DFT results

compound	symmetry	case	method	result
hafnium titanium germanide HfTi2Ge2	P4/mbm	(101) slab, slab thickness = 12.2 Å	DFT-HSE06	electronic density of states near the Fermi level (within about 0.2 eV) 0.533 states/eV per atom
Ga3BAs4	P3m1	neutral As vacancy (site 3 of 4), 32-atom cell	DFT-r2SCAN	electronic density of states near the Fermi level (within about 0.4 eV) 0.088 states/eV per atom